{"compound": "atomic H adsorbed on Ru(0001), with a quarter layer of O in hcp hollows (2×2)", "system": "coverage 0.99 per nm²", "method": "r²SCAN+rVV10", "shortest H-Ru bond length between adsorbate and surface [Å]": 1.87}